Calculated properties

crystal; symmetry; functional; result
Tl2Mg5Te8; I-4m2, #119; HSE06 hybrid DFT; calculated direct band gap 0.80 eV
Li3WCu3P4; P-43m, #215; r²SCAN+rVV10; atomic volume 16.1 Å³/atom
BaPt5Si; P4/mmm; r2SCAN meta-GGA; "elastic shear modulus 35 GPa; Young's modulus 98 GPa"
Ti2SiO5; I41/amd; r²SCAN+U; atomic volume 11.8 Å³/atom